Simulation summary

* Li4BaMgSi2 in Pmm2, -3.6% biaxial strain in the (100) plane: DFT-PBEsol strain energy per atom 12.76 meV per atom, direction-averaged in-plane stress σip (positive for tension) -2.824 GPa